DFT results

With r2SCAN+rVV10, we obtain for the reaction La-O + CH3OH → La-OCH3 + H-O of one molecule with one La-O bond in amorphous-phase La2Si2O7 (typical-bond average, N = 3) (remark: this method missed its lab check on reaction energies; a learned potential made the glass; the search is unsure in glasses with a metal) a reaction energy (from the free gas and the empty glass, negative if favourable) of 1.01 eV.
With r2SCAN+rVV10 on r2SCAN geometries, we obtain for the recoil ejection of SiF from the surface of Cl/Si(111) (initially one Cl atop each surface Si) with 5.2 × 10¹⁴ cm⁻² of the Cl replaced by F (outward momentum normal to the surface imparted to the entire SiF moiety, attached via 3 Si–Si bonds with its Si lying 2.06 Å beneath the topmost atom, 1.15 nm² simulation cell, 0 K) (remark: the same calculation in r2SCAN missed its lab check on differences between elements' cohesive energies) a frozen-atom removal energy (to take neutral SiF far away with every atom frozen) of 6.33 eV.
Calculations on an extra Br atom in amorphous Ta36Si14N50 (in one cell, at the most stable site, with nearby atoms Ta 2.74, N 2.83, Si 2.86, Ta 2.88, N 2.94, Ta 2.95, N 3.00, Ta 3.06, Ta 3.14, Ta 3.46 Å away, without zero-point energy) with RPBE on rescaled r2SCAN geometries (remark: not checked against measurements; a most stable site has a host atom moved to another place, and a lower one may have been missed; a learned potential made the glass) yield a solution energy at the most stable site (per atom, from Br2 gas) of 0.46 eV.
With DD-PBE0 on HSE06 geometries, we obtain for a magnesium-on-silicon substitution neighboring a boron-on-silicon substitution in 4H-SiC in P63mc, hexagonal (4H polytype, charge 0, spin 3/2, on the quasi-cubic site of Si and the quasi-cubic site of Si, about C1 symmetry, nucleus: C with 3 Si at 1.85 to 1.87 Å and 1 Mg at 2.12 Å, 3.52 Å from the atom with the most spin, mean of 2 alike) (remark: the ground state is unsure) an isotropic ¹³C hyperfine coupling a of 11.0 MHz, an axial ¹³C hyperfine coupling b (A∥ = a + 2b) of 13.0 MHz and a net spin on the atom (in its Voronoi cell) of 0.421 electrons.